Calculated properties

[PBEsol] ordered Al0.25Ga0.75P0.75Sb0.25 (space group P3m1, trigonal): Voigt–Reuss–Hill shear modulus = 38.89 GPa, Young's modulus (Voigt–Reuss–Hill average) = 99.06 GPa, second-order elastic constant C11 = 126.0 GPa, second-order elastic constant C12 = 51.99 GPa, second-order elastic constant C13 = 35.63 GPa, second-order elastic constant C33 = 158.1 GPa
[PET-MAD-S 1.6 (machine-learned potential)] Mg5ZnS2Se2Te2 (space group P1): Voigt–Reuss–Hill shear modulus = 18.93 GPa, Young's modulus (Voigt–Reuss–Hill average) = 50.18 GPa, highest Γ-point phonon frequency of the simulation cell = 337.3 cm-1, mixing enthalpy with respect to Cm Zn3SSeTe and Cm Mg3SSeTe = 14.46 meV per atom, ν_VRH = 0.326, polycrystalline P-wave velocity = 4.596 km s⁻¹
[rVV10] Ti4N4At3Br (space group Fmm2, orthorhombic): Voigt–Reuss–Hill shear modulus = 27.65 GPa, Young's modulus (Voigt–Reuss–Hill average) = 69.25 GPa, ν_VRH = 0.252
[SevenNet-0 (machine-learned potential)] ordered Ni5Sn0.5Ge0.5 (space group C2/m, monoclinic): Voigt–Reuss–Hill shear modulus = 49.17 GPa, Young's modulus (Voigt–Reuss–Hill average) = 135.9 GPa, highest Γ-point phonon frequency of the simulation cell = 269.6 cm-1, mixing enthalpy with respect to Cmmm Ni5Sn and Cmmm Ni5Ge = 3.743 meV per atom, ν_VRH = 0.382, polycrystalline P-wave velocity = 5.283 km s⁻¹
[PET-OMat-S (machine-learned potential)] AgPtNiZn (space group I-4m2, tetragonal): Voigt–Reuss–Hill shear modulus = 33.66 GPa, Young's modulus (Voigt–Reuss–Hill average) = 93.67 GPa, second-order elastic constant C11 = 158.0 GPa, second-order elastic constant C12 = 130.2 GPa, second-order elastic constant C13 = 137.2 GPa, second-order elastic constant C33 = 179.0 GPa
[vdW-DF] NaAgF2 (space group P63/mmc): Voigt–Reuss–Hill shear modulus = 17.76 GPa, Young's modulus (Voigt–Reuss–Hill average) = 47.29 GPa, second-order elastic constant C11 = 64.62 GPa, second-order elastic constant C12 = 31.41 GPa, second-order elastic constant C13 = 36.87 GPa
[GAM] AuCdAlTe3 (space group Cm): Voigt–Reuss–Hill shear modulus = 13.27 GPa, Young's modulus (Voigt–Reuss–Hill average) = 33.87 GPa, ν_VRH = 0.276, polycrystalline P-wave velocity = 2.735 km s⁻¹, transverse wave speed cT in a polycrystalline solid = 1.521 km s⁻¹, ΘD (elastic) = 154.6 K
[EAM (force field)] WPd2Ag (space group P4/mmm): Voigt–Reuss–Hill shear modulus = 32.99 GPa, Young's modulus (Voigt–Reuss–Hill average) = 91.09 GPa, second-order elastic constant C11 = 204.4 GPa, second-order elastic constant C12 = 74.34 GPa, second-order elastic constant C13 = 109.3 GPa, second-order elastic constant C33 = 153.1 GPa
[MACE-MPA-0+D3(BJ) (machine-learned potential)] Ba2AlTaO6 (space group Fm-3m): Voigt–Reuss–Hill shear modulus = 101.2 GPa, Young's modulus (Voigt–Reuss–Hill average) = 253.2 GPa, ν_VRH = 0.251, polycrystalline P-wave velocity = 6.367 km s⁻¹, transverse wave speed cT in a polycrystalline solid = 3.670 km s⁻¹, ΘD (elastic) = 518.8 K
[PET-OMat-S (machine-learned potential)] Zr8SnGe3 (space group I4mm): Voigt–Reuss–Hill shear modulus = 39.43 GPa, Young's modulus (Voigt–Reuss–Hill average) = 105.8 GPa, highest Γ-point phonon frequency of the simulation cell = 256.2 cm-1, mixing enthalpy with respect to P4/nmm Zr2Ge and P4/nmm Zr2Sn = 15.16 meV per atom, ν_VRH = 0.341, polycrystalline P-wave velocity = 4.827 km s⁻¹
[MACE-MPA-0 (machine-learned potential)] Sc9Hf2Zr (space group Immm): Voigt–Reuss–Hill shear modulus = 36.29 GPa, Young's modulus (Voigt–Reuss–Hill average) = 89.62 GPa, highest Γ-point phonon frequency of the simulation cell = 198.4 cm-1, mixing enthalpy with respect to I4/mmm Sc3Zr and I4/mmm Sc3Hf = 0.363 meV per atom, ν_VRH = 0.235, polycrystalline P-wave velocity = 4.574 km s⁻¹
[SevenNet-l3i5 (machine-learned potential)] WRuAl (space group P3112, trigonal) (remark: doubtful: the cell is unstable against strain in DFT): Voigt–Reuss–Hill shear modulus = 36.71 GPa, Young's modulus (Voigt–Reuss–Hill average) = 104.0 GPa, second-order elastic constant C11 = 279.6 GPa, second-order elastic constant C12 = 169.0 GPa, second-order elastic constant C13 = 167.6 GPa, second-order elastic constant C33 = 321.9 GPa
[PBEsol] ordered Cd0.25Hg0.75S0.75Te0.25 (space group Pmn21, orthorhombic): Voigt–Reuss–Hill shear modulus = 14.67 GPa, Young's modulus (Voigt–Reuss–Hill average) = 40.37 GPa, highest Γ-point phonon frequency of the simulation cell = 274.9 cm-1, mixing enthalpy with respect to Pmn21 Hg4S3Te and Pmn21 Cd4S3Te = 2.758 meV per atom, ν_VRH = 0.376, polycrystalline P-wave velocity = 3.212 km s⁻¹
[PBEsol] NaFeO6Br (space group P312): Voigt–Reuss–Hill shear modulus = 11.15 GPa, Young's modulus (Voigt–Reuss–Hill average) = 31.63 GPa, second-order elastic constant C11 = 161.9 GPa, second-order elastic constant C12 = 147.1 GPa, second-order elastic constant C13 = 19.96 GPa, second-order elastic constant C33 = 52.04 GPa
[PET-OMAD-S (machine-learned potential)] Cu2HgSiS4 (space group I-42m, tetragonal): Voigt–Reuss–Hill shear modulus = 27.64 GPa, Young's modulus (Voigt–Reuss–Hill average) = 74.45 GPa, second-order elastic constant C11 = 105.2 GPa, second-order elastic constant C12 = 73.24 GPa, second-order elastic constant C13 = 68.73 GPa, second-order elastic constant C33 = 98.51 GPa
[PET-OMAD-S (machine-learned potential)] ordered BaZr0.5Ti0.5N2 (space group I-4, tetragonal): Voigt–Reuss–Hill shear modulus = 22.15 GPa, Young's modulus (Voigt–Reuss–Hill average) = 61.05 GPa, second-order elastic constant C11 = 173.9 GPa, second-order elastic constant C12 = 66.41 GPa, second-order elastic constant C13 = 76.10 GPa, second-order elastic constant C33 = 72.33 GPa
[SevenNet-l3i5 (machine-learned potential)] CsIrSe2 (space group P-3m1): Voigt–Reuss–Hill shear modulus = 22.99 GPa, Young's modulus (Voigt–Reuss–Hill average) = 60.46 GPa, second-order elastic constant C11 = 86.32 GPa, second-order elastic constant C12 = 33.86 GPa, second-order elastic constant C13 = 37.46 GPa, second-order elastic constant C33 = 101.0 GPa
[SevenNet-l3i5 (machine-learned potential)] Ba4SbTe2I (space group I4/mmm, tetragonal): Voigt–Reuss–Hill shear modulus = 7.84 GPa, Young's modulus (Voigt–Reuss–Hill average) = 21.24 GPa, second-order elastic constant C11 = 56.17 GPa, second-order elastic constant C12 = 10.17 GPa, second-order elastic constant C13 = 10.23 GPa, second-order elastic constant C33 = 46.77 GPa
[GFN1-xTB (tight binding)] Ti4WC4 (space group I4/m, tetragonal): Voigt–Reuss–Hill shear modulus = 127.3 GPa, Young's modulus (Voigt–Reuss–Hill average) = 327.3 GPa, second-order elastic constant C11 = 457.1 GPa, second-order elastic constant C12 = 150.4 GPa, second-order elastic constant C13 = 162.8 GPa, second-order elastic constant C33 = 426.8 GPa
[MACE-MPA-0 (machine-learned potential)] FePdAl2 (space group P4/mmm, tetragonal): Voigt–Reuss–Hill shear modulus = 90.32 GPa, Young's modulus (Voigt–Reuss–Hill average) = 231.4 GPa, second-order elastic constant C11 = 266.2 GPa, second-order elastic constant C12 = 135.3 GPa, second-order elastic constant C13 = 129.3 GPa, second-order elastic constant C33 = 263.9 GPa
[PBEsol] ZnIn6SiN8 (space group P-42m, tetragonal): Voigt–Reuss–Hill shear modulus = 61.02 GPa, Young's modulus (Voigt–Reuss–Hill average) = 160.9 GPa, second-order elastic constant C11 = 197.1 GPa, second-order elastic constant C12 = 123.6 GPa, second-order elastic constant C13 = 123.7 GPa, second-order elastic constant C33 = 194.6 GPa
[PET-OMAD-S (machine-learned potential)] In3P2As (space group Pmn21, orthorhombic): Voigt–Reuss–Hill shear modulus = 29.22 GPa, Young's modulus (Voigt–Reuss–Hill average) = 75.63 GPa, ν_VRH = 0.294, HV (empirical estimate) = 4.413 GPa, polycrystalline P-wave velocity = 4.448 km s⁻¹, transverse wave speed cT in a polycrystalline solid = 2.403 km s⁻¹
[PBEsol] K2FCl (space group R-3m, rhombohedral): Voigt–Reuss–Hill shear modulus = 12.57 GPa, Young's modulus (Voigt–Reuss–Hill average) = 32.09 GPa, second-order elastic constant C11 = 37.91 GPa, second-order elastic constant C12 = 15.87 GPa, second-order elastic constant C13 = 17.42 GPa
[PBEsol] YScV2O8 (space group I-4m2, tetragonal): Voigt–Reuss–Hill shear modulus = 52.08 GPa, Young's modulus (Voigt–Reuss–Hill average) = 139.7 GPa, highest Γ-point phonon frequency of the simulation cell = 924.9 cm-1, mixing enthalpy with respect to I41/amd YVO4 and I41/amd ScVO4 = 14.59 meV per atom, ν_VRH = 0.341, polycrystalline P-wave velocity = 7.294 km s⁻¹